Computed values

crystal, symmetry, case, method, remark, result
Sn3Mg2Se2Te3, Immm, -, DFT (r2SCAN), -, CBM effective mass 0.26 m₀
rhombohedral Au₆Cu₇, R3̄m, -, DFT (r2SCAN), -, cell parameter a 4.951 Å; c-axis length 26.29 Å
monoclinic ScInF₄, C2/c, "point defect Hg(In), 1 in 6", DFT (PBEsol), -, total spin magnetic moment of the cell 1 μB; max. atomic spin moment ms 0.216 μB
monoclinic Fe₃Pt₄Ni₂(001) slab, C2/m, 7.6 Å film, hybrid DFT (HSE06), -, magnetization M 1.54 Bohr magnetons per atom
tetragonal Ba₂CrO₃F, P4/nmm, -, hybrid DFT (HSE06), -, calculated largest energy gap near the Fermi level 3.489 eV; calculated energy gap between occupied and unoccupied states 3.489 eV; max. atomic spin moment ms 2.505 μB
triclinic WMo₉Ge₄Si₂, P1, -, DFT (r2SCAN), -, cell parameter a 4.941 Å; lattice constant b 7.344 Å; c-axis length 7.348 Å
tetragonal TaWMoSi₆, I4mm, -, r²SCAN+SOC, -, N(E) within ~0.4 eV of EF 0.192 states/eV per atom
cubic TaFe(110) slab, Pm3̄m, 8.6 Å film, DFT (PBEsol), -, electron work function 4.52 eV
orthorhombic Ti₆InBi, Amm2, "point defect V(Ti)⁰ (site 4 of 4), 32-atom cell", DFT (PBEsol), "doubtful: the average over energy may be far from the value at the Fermi level itself, and can even change the other way", N(E) within ~0.4 eV of EF 1.271 states/eV per atom
cubic Nb₃Au, Pm3̄n, "point defect Ga(Au), 1 in 8", DFT (PBEsol), -, N(E) within ~0.4 eV of EF 1.123 states/eV per atom
tetragonal CsLi₂BaBr₅, P4/mmm, "point defect Se(Br) (6-fold site), 1 in 20", DFT (PBEsol), -, substitution energy 3.00 eV
monoclinic InSeO₃F(100) slab, P2₁/m, 8.4 Å film, HSE03, -, CBM depth below vacuum 4.55 eV
Ge11Si, C2, "neutral Ge vacancy (site 4 of 6), 48-atom cell", hybrid DFT (HSE06), -, calculated energy gap between occupied and unoccupied states 0.000 eV
ZnInNO, Pmc21, -, HISS, -, calculated largest energy gap near the Fermi level 1.838 eV; calculated energy gap between occupied and unoccupied states 1.838 eV
orthorhombic La₂CuO₄ (lanthanum copper oxide), Cmce, "point defect Sr(La), 1 in 8", DFT (PBEsol), -, substitution energy 1.95 eV
trigonal RbNaHgF₆, P312, "point defect Fᵢ⁰, 27-atom cell, from the pure elements", DFT (r2SCAN), -, ΔEf -0.24 eV